| Crystal | System | Functional | Remark | ¹⁷O C_Q [MHz] |
|---|---|---|---|---|
| amorphous InGaZnO₄ with a low mass density of 5.53 g cm⁻³ | O atom (bonded to 3 In; 3.77 Å from the defect) at an O vacancy (charge +2; the missing O was bonded to 2 Ga and 3 Zn; nearest metals Zn at 2.1 Å, Ga at 2.2 Å, Zn at 2.4 Å, Zn at 2.4 Å and Ga at 2.8 Å) | LAK on r2SCAN geometries | such values missed their lab check; a learned potential made the glass; includes a lasting rearrangement of the glass | 3.96 |